First-principles data

- fluorinated monoclinic HfO$_2$($\bar{1}$11) surface (18.3 F/nm²), surface Hf atom (bonded to 4 O and 4 F; 2.4 Å below the adsorbate-free surface's top heavy atom) beside reacted AlHMe2 (split into CH3Al (on F) and CH4 (with no bond to the surface)), coverage 0.76 per nm²: r2SCAN on r2SCAN+rVV10 geometries (remark: the surface is metastable, as it has a lower form; other products may be lower; less sure, as electrons probably drifted into a level that the hole pulls down) q$_{Bader}$(Hf) with the core hole (hole charge included) 2.22 e